1. Ni3Pd3CoMn [No. 115], (001) biaxial strain, ε = +0.5%: GGA-PBEsol lattice constant a 3.672 Å, lattice constant c 7.384 Å, density 10.16 g/cm³, mean distance to the nearest neighbour 2.581 Å, shortest distance from Ni to its first shell of neighbours 2.570 Å, longest distance from Ni to its first shell of neighbours 2.619 Å
2. Hf5CN4 [No. 139], uniaxial [110] strain of -3%: GGA-PBE lattice constant a 3.178 Å, lattice constant c 22.98 Å, density 13.76 g/cm³, mean distance to the nearest neighbour 2.208 Å, shortest distance from N to its first shell of neighbours 2.208 Å, longest distance from N to its first shell of neighbours 2.327 Å
3. Sn2ReMoS8 [No. 156], (0001) biaxial strain, ε = -3%: PBE+D3(BJ) lattice constant a 3.291 Å, lattice constant c 23.81 Å, density 5.770 g/cm³, mean distance to the nearest neighbour 2.468 Å, shortest distance from Mo to its first shell of neighbours 2.431 Å, longest distance from Mo to its first shell of neighbours 2.436 Å
4. GeSi2 [I-4m2], -2% uniaxial strain along [001]: GGA-PBE lattice constant a 3.951 Å, lattice constant c 16.30 Å, density 3.362 g/cm³, mean distance to the nearest neighbour 2.391 Å, shortest distance from Si to its first shell of neighbours 2.374 Å, longest distance from Si to its first shell of neighbours 2.411 Å
5. ordered HfSn0.5Si0.5O4 [No. 2]: GGA-PBEsol lattice constant a 4.692 Å, lattice constant b 5.510 Å, lattice constant c 5.541 Å, density 7.889 g/cm³, mean distance to the nearest neighbour 1.907 Å, shortest distance from O to its first shell of neighbours 1.806 Å
6. Zn5C2Te [No. 189], (0001) biaxial strain, ε = -2%: GGA-PBE lattice constant a 6.257 Å, lattice constant c 3.893 Å, density 6.021 g/cm³, mean distance to the nearest neighbour 2.104 Å, shortest distance from Zn to its first shell of neighbours 1.946 Å, longest distance from Zn to its first shell of neighbours 2.041 Å
7. ordered Sn0.5Si0.5O2 [No. 65], uniaxial [100] strain of +0.8%: GGA-PBEsol lattice constant a 6.326 Å, lattice constant b 6.440 Å, lattice constant c 2.945 Å, density 5.835 g/cm³, mean distance to the nearest neighbour 1.845 Å, shortest distance from Si to its first shell of neighbours 1.774 Å
8. CuSc2NaO4 [No. 12]: GGA-PBE lattice constant a 12.65 Å, lattice constant b 3.262 Å, lattice constant c 5.520 Å, density 3.860 g/cm³, mean distance to the nearest neighbour 1.992 Å, β of the conventional cell 114.8 °
9. VTi3O8 [No. 65]: GGA-PBEsol lattice constant a 6.462 Å, lattice constant b 6.494 Å, lattice constant c 5.828 Å, density 4.380 g/cm³, mean distance to the nearest neighbour 1.925 Å, shortest distance from Ti to its first shell of neighbours 1.937 Å
10. ReMo2S6 [No. 8], (001) biaxial strain, ε = -4.5%: PBE+D3(BJ) lattice constant a 15.59 Å, lattice constant b 2.991 Å, lattice constant c 6.399 Å, density 6.593 g/cm³, mean distance to the nearest neighbour 2.380 Å, shortest distance from Mo to its first shell of neighbours 2.383 Å
11. SnSe, sheet: GGA-PBE lattice constant a 4.315 Å, mean distance to the nearest neighbour 2.720 Å, height between the outermost atoms 2.721 Å, shortest distance from Se to its first shell of neighbours 2.720 Å, longest distance from Se to its first shell of neighbours 3.051 Å
12. ordered SnCdSe0.5Te1.5 [No. 25], uniaxial [001] strain of +2.4%: rev-vdW-DF2 lattice constant a 4.274 Å, lattice constant b 12.31 Å, lattice constant c 4.443 Å, density 6.565 g/cm³, mean distance to the nearest neighbour 2.996 Å, shortest distance from Sn to its first shell of neighbours 2.883 Å